aluminum (Fm-3m, #225), vacancy-mediated migration of tungsten, occupying the Al lattice site, associated with a missing Al atom by optB86b-vdW on r²SCAN geometries (remark: not checked against measurements) -> 3D migration barrier 2.42 eV, highest saddle-point energy for solute jumps, relative to the most stable solute–vacancy pair 2.42 eV, impurity–vacancy binding energy (positive if attractive) 0.03 eV
clean Si0.25Ge0.75(001) with the 2×1 reconstruction, band of the scissor of SiH2 bonded to C and Si (one mode per cell) at the reacting site after the step SiH3CH3(g) → SiH2CH3* + H* (at the two atoms of one dimer (bare Si and bare Si)), cell area 2.5 nm² by r²SCAN+rVV10 (remark: the product may have lower forms) -> harmonic vibrational wavenumber ν̃ 933 1/cm, harmonic frequency of the deuterated isotopologue (D replacing H) 689 1/cm
monoclinic HfO2 (P21/c), F on O's site next to Ti on Hf's site, on the O site with 3 Hf neighbours at a mean 2.08 Å, net spin 1 μB at charge 0 and 2 μB at charge -1 by HSE06 hybrid DFT -> configuration-coordinate difference ΔQ between the q = 0 and q = -1 equilibrium geometries 1.47 amu^½ Å, ΔR_max between charge states 0 and -1 0.12 Å
InGaZnO4 (P2/m), vacancy of O next to a vacancy of O, Ga and Zn ordered in rows, charge +1, spin 1/2, on the O site with 3 In and 1 Zn at a mean 2.12 Å and the O site with 3 In and 1 Zn at a mean 2.12 Å, about C2h symmetry, nucleus: Ga with 5 O at 1.88 to 2.15 Å, 3.62 Å from the atom with the most spin, mean of 4 alike by r²SCAN on HSE06 geometries (remark: this charge is never the stable one) -> ⁶⁹Ga nuclear quadrupole coupling eQV_zz/h 7.94 MHz, spin density integrated over the atom's Voronoi cell 0.002 electrons
silicon (100) (clean p(2×2) buckled-dimer starting surface, added fluorine coverage 13.5 nm⁻²), one impact of a neutral 25 eV Ar atom, incident along the normal, aimed at a point 0.1 Å from the highest atom, which is F, on a line that passes 0.10 Å from F 1.0 Å above the top and 1.01 Å from Si 0.2 Å below the top, slab at 0 K by r²SCAN molecular dynamics (remark: the slab is thin for this impact; one trajectory, not a mean) -> maximum depth d_max of Ar below the topmost host atom (negative above it) -0.31 Å
elementary step CH3N(CH2)CHCH(O)N(CH3)CH3* + * → CH3N(CH)CHCH(O)N(CH3)CH3* + H* on Co(0001) by harmonic transition-state theory on rev-vdW-DF2 (remark: this method missed its lab check on barriers) -> log10 of the rate constant of the forward reaction in s⁻¹ at 200 °C 10.0, log10 of the rate constant of the forward reaction in s⁻¹ at 300 °C 10.5, log10 of the rate constant of the forward reaction in s⁻¹ at 400 °C 10.9, log10 of the reverse rate coefficient in s⁻¹ per surface site at 300 °C, for unit coverages of the reacting species 7.6
In-Ga-O in the amorphous phase (In:Ga at. ratio 2:1), O atom (bonded to 3 In and 1 Ga; 3.39 Å from the defect) at an O vacancy holding two H (charge +2; as one H on metal and a hydroxyl; the missing O was bonded to 4 In; nearest metals In at 2.1 Å, In at 2.2 Å, In at 2.5 Å, In at 2.6 Å and Ga at 3.6 Å) by HSE06 on r²SCAN geometries (remark: such values missed their lab check; a learned potential made the glass) -> electric quadrupole coupling constant C_Q of the O-17 nucleus -2.31 MHz
α-cristobalite SiO2(101) with a surface F concentration of 4.9 × 10¹⁴ atoms/cm², etch step (*O)SiF3 + ClF3(g) → *OClF2 + SiF4(g) (ClF3 breaking the last Si-O back bond; once the site has reacted with 2 HF), 1.63 nm² surface cell by HSE06-D3(BJ)//r²SCAN+rVV10 (remark: not checked against measurements; other bonds change too) -> ΔE (separated reactants → separated products) -0.04 eV, reaction energy ΔE_r (free reactants to adsorbed products, desorption excluded) -0.28 eV
the reactant complex of the gas-phase protolysis Mo((CH3)3CN)2Cl2 + HCOOH → Mo((CH3)3CN)2(HCOO)Cl + HCl, singlet by r²SCAN-D4//ωB97X-D3(BJ) (remark: not checked against measurements) -> ΔH_298 with respect to the isolated reactants -41.4 kJ mol⁻¹
the gas-phase protolysis SnHCl3 + H2 → SnH2Cl2 + HCl by PW6B95-D3(BJ)//ωB97X-D3(BJ) -> ΔH_r(T = 298 K) 68.9 kJ mol⁻¹
amorphous In-Ga-Zn oxide (In:Ga:Zn = 1:4:1), O atom (bonded to 2 In and 1 Ga; 4.00 Å from the defect) at an O vacancy (charge 0; the missing O was bonded to 3 Ga; nearest metals Ga at 2.2 Å, Ga at 2.3 Å, Ga at 2.3 Å, Zn at 2.8 Å and Ga at 3.1 Å) by LAK on r²SCAN geometries (remark: such values missed their lab check; a learned potential made the glass; includes a lasting rearrangement of the glass) -> electric quadrupole coupling constant C_Q of the O-17 nucleus 5.00 MHz
the aqueous cleavage of the Si-Ge bond of Si(OH)-Ge at a corner of a ten-atom cage cut from silicon and capped with H, as on a (111) face, with Si elsewhere (a cluster model of SiGe) by F⁻, 3 further explicit waters, etchant at 1 mol/L, associative path by LC-ωPBE-D3(BJ)/SMD//B3LYP-D4 (remark: this method missed its lab check; no saddle was found, so a constrained structure stands in for it) -> ΔG(isolated reactants → transition state 2) for cleavage of the Si–Ge bond at 25 °C 69.3 kJ mol⁻¹
gallium nitride, Vac_{Ga}-Mn_{Ga}, charge +1, spin 2, about C1 symmetry, nucleus: Ga with 4 N at 1.93 to 1.96 Å, 6.11 Å from the atom with the most spin by HSE06 hybrid DFT (remark: a state with opposed spins is lower; the ground state is unsure; the isotropic part lacks core polarization) -> Fermi contact term for ⁶⁹Ga -24.7 MHz, axial hyperfine coupling constant b of ⁶⁹Ga (with A∥ = a + 2b) 0.26 MHz
ordered In0.25Al0.75As (P-43m, #215), O_{i} center, alloy with an ordered atomic arrangement by HSE06 hybrid DFT (remark: a lower state may be missing; this method missed its lab check) -> (0/2-) CTL above the VBM 0.98 eV, (0/2-) CTL below the CBM 1.17 eV
Ga-Zn-O in the amorphous phase (Ga:Zn at. ratio 1:1), O atom (bonded to 1 Ga and 2 Zn at 1.83 to 1.96 Å), quenched structure 5, no defects by r2SCAN meta-GGA (remark: such values missed their lab check; a learned potential made the glass; the sign means little, as η is near 1) -> electric quadrupole coupling constant C_Q of the O-17 nucleus -4.94 MHz, quadrupolar asymmetry 0.97
amorphous In-Zn oxide (In:Zn = 1:5), Zn atom (bonded to 4 O; 3.32 Å from the defect) at an O vacancy (charge +2; the missing O was bonded to 4 Zn; nearest metals Zn at 2.2 Å, Zn at 2.2 Å, Zn at 2.3 Å, Zn at 2.6 Å and In at 2.9 Å) by r2SCAN meta-GGA (remark: such values missed their lab check; a learned potential made the glass) -> ⁶⁷Zn quadrupole coupling constant (C_Q) 27.8 MHz, quadrupolar asymmetry 0.77
CsCl-type NiAl bicrystal with Mn-for-Al substitution at its Σ5 (210)[001] symmetric tilt boundary, 2.73 solute atoms/nm² by PBEsol + Landauer transport (remark: the same calculation in r2SCAN missed its lab check on pure metals' clean boundaries; what a magnetic solute adds depends strongly on the functional; may not be converged) -> spin-up resistance-area product 1.87 fΩ m², spin-down specific resistance 1.82 fΩ m²
cristobalite-like GeSe2 (I-42d), Pb on Ge's site by HSE06 hybrid DFT (remark: a further charge may be stable) -> maximum stable charge state, q_max 0.00 e, lowest stable charge state q -2 e
an O vacancy with added S near the interface of amorphous SiO2 on amorphous InGaZnO4, 6.4 Å into the amorphous InGaZnO4 from interface 1 by HISS (remark: one site in one model; a metastable level in HSE06; the same calculation in HSE06 missed its lab check) -> (+1/0) charge transition level above the VBM of amorphous InGaZnO4 1.25 eV
amorphous 5:1:6 indium-gallium-zinc oxide, O atom (bonded to 1 In and 3 Zn; 3.49 Å from the defect) at interstitial H (charge -1; as a hydroxyl; nearest metals Ga at 2.4 Å, In at 2.5 Å, Ga at 2.5 Å, Zn at 2.6 Å and Zn at 2.6 Å) by r2SCAN meta-GGA (remark: such values missed their lab check; a learned potential made the glass; it may ionize in a larger cell; metals trap two of the electrons, and in HSE06 such forms are almost never as stable as charge +1; includes a lasting rearrangement of the glass) -> electric quadrupole coupling constant C_Q of the O-17 nucleus -4.60 MHz, quadrupolar asymmetry 0.77
the aqueous cleavage of the Si-N bond of Si(CH3)2(NH2)-NHSiH3 (a cluster model of SiCN) by HF with H3PO4, 3 further explicit waters, etchant at 1 mol/L, its parts already together, associative path by LC-ωPBE-D3(BJ)/SMD//B3LYP-D4 (remark: this method missed its lab check) -> ΔG_RC relative to isolated reactants (T = 25 °C) -32.8 kJ mol⁻¹, free energy of TS1 (Si–F formation with H transfer) relative to the isolated reactants at 25 °C 0.8 kJ mol⁻¹, relative free energy ΔG of the adduct IM1 at 25 °C (separated reactants taken as zero) -22.8 kJ mol⁻¹, Gibbs energy ΔG of the 2nd intermediate (addition complex) relative to the infinitely separated reactants at 25 °C -45.4 kJ mol⁻¹, Gibbs free energy change from the separated reactants to the product complex at 25 °C -52.7 kJ mol⁻¹
CH2N* → HCN* + H* on Ru/Si-terminated RuSi(110) (CsCl-type) with 14.4 Si per nm² already adsorbed, surface cell area 0.97 nm² by harmonic transition-state theory on rev-vdW-DF2 (remark: this method missed its lab check on clean surfaces' barriers; the surface itself rearranges) -> log10 of the reverse rate coefficient in s⁻¹ per surface site at 300 °C, for unit coverages of the reacting species 3.7
amorphous H12Si108 (a-Si:H, 10 at.% H), reaction Si-Si + H2S → Si-SH + H-Si of one molecule with one Si-Si bond, representative site, bond length 2.36 Å, first shell of attacked Si: 4 Si, first shell of leaving Si: 4 Si at 88°, 102°, 111° to the bond by rev-vdW-DF2 on r²SCAN+rVV10 geometries (remark: barely checked against measurements; a learned potential made the glass; other bonds change too; some cells of the glass have a lower form; probably about 0.2 eV too low, to judge by coupled cluster on molecules) -> barrier height ΔE‡ relative to the infinitely separated molecule and glass 2.42 eV
alpha-alumina, Si_{Al}-C_{Al}, charge +1, spin 1/2, about C3 symmetry, nucleus: Al with 6 O at 1.84 to 1.97 Å, 2.84 Å from the atom with the most spin, mean of 3 alike by DD-PBE0 on HSE06 geometries -> ²⁷Al quadrupolar coupling constant 5.83 MHz, spin density integrated over the atom's Voronoi cell 0.001 electrons
4H-SiC (P63mc), Cl on C's site next to vanadium (V, which isn't a vacancy) on Si's site, 4H polytype, charge +1, spin 3/2, on the quasi-cubic site of C and the quasi-cubic site of Si, about Cs symmetry, nucleus: Si with 4 C at 1.85 to 1.93 Å, 2.69 Å from the atom with the most spin by PBEsol on HSE06 geometries (remark: the isotropic part lacks core polarization) -> isotropic hyperfine constant a(²⁹Si) -13.3 MHz, silicon-29 dipolar hyperfine coupling constant (A∥ − A_iso)/2 -0.47 MHz
Sb substituting for Si at the coincidence interface of C54 TiSi2(001) with N-terminated TiN(111), one solute atom per 1.38 nm², matched at 7:19 surface cells, rotated by 4.2°, TiN strained by -3.1% and -3.6%, with a the shortest axis and c the longest by r2SCAN meta-GGA (remark: this method missed its lab check; an idealized interface, with no sites tried inside the TiN; the host has moments that may be an artifact; the conductor would break within itself first; the fracture surfaces are metastable) -> Rice-Wang strengthening energy per solute atom (positive = strengthening, negative = embrittling), solute remaining on the TiSi2 surface -1.30 eV, change in work of separation per unit area, solute on the TiSi2 fracture surface -0.15 J/m2
reconstructed bare β-Si3N4(0001), one impact of a neutral 15 eV Ar atom, along the surface normal, aimed 0.1 Å off the outermost atom (N), line of flight 0.10 Å from N at the top and 1.47 Å from Si 0.6 Å down from the top, substrate at 0 K by r²SCAN molecular dynamics (remark: one trajectory, not a mean) -> kinetic energy of the atoms remaining in or on the target in the last MD frame (224 fs) 2.14 eV, potential-energy increase ΔE_p in the final frame, at 224 fs 3.11 eV, accumulated damping loss E_damp to the surrounding solid at the last time step (t = 224 fs) 5.33 eV
post-reaction complex of the gas-phase protolysis TaH3I2 + H2 → TaH4I + HI, multiplicity = 1 by PBE0-D3(BJ)//ωB97X-D3(BJ) (remark: not checked against measurements) -> ΔH_298 with respect to the isolated reactants 125.0 kJ mol⁻¹
potassium tantalate (Pm-3m, #221), cubic perovskite, [111] uniaxial-stress tensile loading, transverse and shear stresses relaxed by RPBE (remark: past the first instability in r2SCAN) -> σ_true at 15% tensile strain 32.4 GPa, σ_true at 17.5% tensile strain 36.9 GPa, σ_true at 20% tensile strain 41.1 GPa, σ_true at 22.5% tensile strain 45.0 GPa, σ_true at 25% tensile strain 48.6 GPa, σ_true at 27.5% tensile strain 51.8 GPa
FE Hf0.5Zr0.5O2(111) (Pca2_1) between (111)-oriented iridium plates with no voltage across them, 6 cation planes thick, ordered alloy, fcc Ir strained to fit the film, abrupt single-domain model, polarization counted from cubic fluorite, polarized from bottom to top, with one O vacancy in the outermost layer at the top interface, one per 45 Å², neutral cell by r²SCAN+rVV10 (remark: not checked against measurements) -> vacancy–Zr NN distance in the optimized structure 2.24 Å, vacancy–O NN distance in the optimized structure 2.36 Å, vacancy–Ir NN distance in the optimized structure 1.63 Å, vacancy–Hf NN distance in the optimized structure 2.09 Å
Si dangling bond with one back bond each to Ge, O and Si near the SiO2/Si0.5Ge0.5(001) interface (Si0.5Ge0.5 strained to Si), 0.7 Å into the Si0.5Ge0.5 from interface 2, total charge 0, reaction: Si• + HF → Si-F + H by r²SCAN+rVV10 (remark: one path at one site in one model; the released atom ends up bonded, not free; an end point may not be fully relaxed; the path dips below its start; not checked against measurements) -> relative energy of the initial state (zero: separated neutral dangling bond and HF gas molecule) 0.13 eV
molybdenum disilicide (I4/mmm, #139), free-standing 1.17 nm thick (001) film, 9 atomic layers, Si termination top and bottom, bulk-truncated d_12(Si–Mo) = 1.29 Å, ordered N adatoms (9.7 nm⁻²) on the top face only, 300 K, I ∥ [010] by PBEsol on rescaled r²SCAN geometries (remark: not checked against measurements) -> G_ball/W 5.33 G₀/nm, ballistic Landauer conductance per cross-sectional area G/A 0.353 ×10¹⁵ S/m², ballistic G/A as a fraction of the bulk value 3.00, conductivity ratio σ/σ_bulk assuming equal, constant relaxation times 1.81, ballistic conductance normalized to the clean-film value in the same crystallographic direction 1.40